Calculated properties

Formula & Space group & Case & Functional & Remark & Result \\
\hline
rhombohedral Ba1 Ca1 Cl2 F2 & R$\bar{3}$m, No. 166 & at p = 2 GPa & DFT (PBE) & - & lattice constant a 4.138 Å; lattice constant c 28.22 Å; density 3.408 g/cm³; mean distance to the nearest neighbour 2.725 Å; shortest distance from Ca to its first shell of neighbours 2.494 Å; longest distance from Ca to its first shell of neighbours 2.494 Å \\
InGaAlP3 & Cm & +1% uniaxial strain along [010] & PET-MAD-S 1.6 (machine-learned potential) & - & energy relative to the unstrained cell 0.701 meV/atom; uniaxial stress, positive in tension 1.036 GPa \\
rhombohedral Pb1 Se1 Te1 Zn1 & R3m, No. 160 & - & DFT (PBEsol) & without LO-TO splitting & top optical phonon 143 cm⁻¹ \\
α-Mg$_2$SiO$_4$ & - & - & DFT (PBE) & - & hole mass (harmonic mean over directions) 2.210 m_e \\
tetragonal O9 Pb3 Sn1 Zr2 & P4/mmm, No. 123 & at p = 4 GPa & DFT (PBE) & - & hole mass (harmonic mean over directions) 1.724 m_e \\
rhombohedral In2 S1 Te2 & R3m, No. 160 & - & rev-vdW-DF2 & - & volume 28.5 Å³ per atom \\
As1 Br1 Nb1 & - & two-dimensional crystal & DFT (PBEsol) & - & mean distance to the nearest neighbour 2.592 Å; height between the outermost atoms 3.391 Å; lattice constant a 3.451 Å; mean distance from the Nb site to its 6 nearest neighbours 2.618 Å \\
rhombohedral O6 Pb2 Sn1 Ti1 & R3m, No. 160 & - & DFT (PBEsol) & doubtful & lattice constant c 13.99 Å; mean distance from the Sn site to its 6 nearest neighbours 2.064 Å \\